{"formula": "GaAlCo2Ir2FeHf", "sg": "Pm, #6", "case": "2 + 2 superlattice", "xc": "PBEsol+DMFT", "maximum dynamically screened moment of a d shell in the paramagnetic state [Bohr magnetons]": 2.603, "largest instantaneous d-shell magnetic moment [Bohr magnetons]": 2.800}
{"formula": "InCoMn2", "sg": "F-43m, #216", "xc": "PBEsol", "remark": "not the ground state", "density of states within about 0.4 eV of the Fermi energy [states/eV per atom]": 0.910, "DOS spin polarization near EF [%]": -36.80, "maximum site-projected spin moment [Bohr magnetons]": 3.337}
{"formula": "AlNi2", "sg": "I4/mcm, #140", "xc": "LDA", "density of states within about 0.4 eV of the Fermi energy [states/eV per atom]": 0.744}
{"formula": "AuCuNiSr", "sg": "Pc, #7", "case": "2 + 2 superlattice", "xc": "MVS", "remark": "doubtful: the average over energy may be far from the value at the Fermi level itself, and can even change the other way", "density of states within about 0.4 eV of the Fermi energy [states/eV per atom]": 0.540}
{"formula": "L12 Ir3V", "xc": "WC", "density of states within about 0.4 eV of the Fermi energy [states/eV per atom]": 0.682}
{"formula": "RuPd", "sg": "P-6m2, #187", "case": "1 + 1 superlattice", "xc": "r2SCAN", "crystal density [g/cm³]": 12.18, "average distance from each atom to its closest neighbor [Å]": 2.708, "unit-cell edge length a [Å]": 2.722, "c [Å]": 4.411, "mean separation ⟨d⟩ between ruthenium and its 12 closest neighbors [Å]": 2.715, "mean separation ⟨d⟩ between palladium and its 12 closest neighbors [Å]": 2.715}
{"formula": "AlWTa2", "sg": "P4/mmm, #123", "xc": "MS-B86bl", "cell volume per atom [Å³/atom]": 17}
{"formula": "HfWSi", "sg": "Pnma", "xc": "AM05", "reflectance R at λ = 589 nm [%]": 52.21, "589 nm refractive index": 3.890, "optical extinction coefficient at a wavelength of 589 nm": 2.941, "193 nm refractive index": 1.968, "optical extinction coefficient at a wavelength of 193 nm": 2.297}